Simulation summary

| compound | system | theory | remark | acid dissociation constant (pKa) at 25 °C | Δ$_{r}$G° at 25 °C [kJ mol⁻¹] |
|---|---|---|---|---|---|
| the aqueous equilibrium [Y(C2O4)(H2O)7]⁺ ⇌ [Y(C2O4)(OH)(H2O)5] + H2O + H⁺ | ligand, in any protonation state: oxalate | ωB97M-V/SMD//B3LYP-D4 with 12 explicit outer waters | this method missed its lab check; the method's mean absolute error on like measurements is 1.6 log units | 7.6 | 43.1 |